the aqueous cleavage of the Si-F bond of SiH3-F by water (helped by HF) (3 further explicit waters, etchant at 1 mol/L, associative path) was studied in DLPNO-CCSD(T)/CBS//B3LYP-D4 plus ωB97M-V/SMD solvation (remark: this method missed its lab check), where its Gibbs free energy of the product complex relative to the separated reactants at 25 °C equals 48.2 kJ mol⁻¹. the reaction of the silicon oxynitride model cluster Si(OSiH$_3$)$_3$-NHSiH$_3$ with aqueous H$_2$F$_3$⁻ to break the Si–N bond (explicit solvation by 3 further H2O, 1 mol dm⁻³ etchant, by an associative mechanism) was studied in PBE0-D3(BJ)/SMD//B3LYP-D4 (remark: this method missed its lab check), where its Gibbs free energy of the product complex relative to the separated reactants at 25 °C equals -6.9 kJ mol⁻¹.